Calculated properties

crystal, space group, system, theory, remark, result
chlorine-doped In₂O₃ (Ia-3) containing 4.8×10²⁰ cm⁻³ of substitutional Cl_O (1.04% of that sublattice), -, "periodic array of neutral dopants, at the undoped r2SCAN lattice, no spin-orbit coupling", LAK on r2SCAN geometries, the same calculation in HSE06 missed its lab check, EF relative to the VB edge 2.739 eV; blue shift of the absorption edge 0.830 eV; conduction-electron optical mass m_opt 0.336 m₀; bare free-carrier plasmon energy 1.40 eV
monolayer ZrSe2 on a polar monolayer of α-In2Se3-type Al2Se3, -, "1×1 on 1×1 cells, the polar layer strained to fit, the polar layer's dipole towards ZrSe2, which lies on its fourfold side", optB86b-vdW, "not checked against measurements; rough, as the gap is nearly or fully closed", electrostatic potential difference (top vacuum minus bottom vacuum) 1.273 V
"rearranged form of α-cristobalite SiO2(101) with NH2, after adsorbing 1.2 HF per nm²", -, "reaction HF(g) → HF(surface, split or whole), 1.63 nm² cell", RPBE//r2SCAN+rVV10, "not checked against measurements; the surface is metastable, as it has a lower form", mean energy change of the reaction on going from zero to this coverage -1.03 eV; mean energy of reaction for raising the coverage from 0.6 per nm² to this value -1.02 eV
bilayer of H-MoSTe (Te-Mo-S from the bottom) on H-MoSTe (S-Mo-Te from the bottom) in AbA BcB stacking, -, "sites lettered from the bottom, anions in capitals", optB86b-vdW, not checked against measurements; sensitive to the choice of valence shells, interlayer distance between facing atomic planes 3.607 Å
CuAu-I ordered In₀.₅Ga₀.₅As, -, "titanium on the gallium site (Ti(Ga)), net spin 0 μB at charge +1 and 1 μB at charge 0", HISS + one-dimensional multiphonon theory with HSE06 coupling, "a lower electronic state was found; one charge would lose its carrier to a band; other routes probably dominate; such values missed their lab check badly, and real capture can be far faster", "direct multiphonon hole capture cross-section at 300 K, charge state 0 2.8e-21 cm²"
ordered Hf₀.₅Zr₀.₅O₂, Pc, "silver on the hafnium site (Ag(Hf)), polar orthorhombic phase, Hf and Zr in alternate (001) planes, charge +1, spin 1, about C1 symmetry, nucleus: Zr with 7 O at 2.02 to 2.26 Å, 4.37 Å from the atom with the most spin", DD-PBE0 on HSE06 geometries, "a lower, rearranged state exists", integrated spin magnetization in the atom's Voronoi volume -0.013 electrons
adsorbed SiCl₂F₂ on the silicon-terminated (210) surface of HfSi (indexed with b < c < a), -, -, rev-vdW-DF2, this method missed its lab check on binding energies, harmonic Gibbs free energy of adsorption at 10 Pa and 200 °C 0.67 eV; harmonic Gibbs free energy of adsorption at 10 Pa and 300 °C 0.91 eV; harmonic Gibbs free energy of adsorption at 10 Pa and 400 °C 1.15 eV
step HCOOH* → COOH* + H* on TMM-precovered Ru(101̄5) (2.2 TMM/nm²), -, "1.35 nm² cell, tmm: trimethylenemethane", RPBE//rev-vdW-DF2, "the layer rearranges into a lower form than its reference; an adsorbed state may be short-lived; the layer has a lower arrangement that the search missed; the barrier may be too high, as the path starts above the reactants' lowest state; counts from the reactant's rearranged layer; the top may be too high, as its layer is in a higher form than the reactant's; the search may have missed a lower arrangement of the layer", "ETS − EIS, with the adsorbed reactant as initial state 0.48 eV"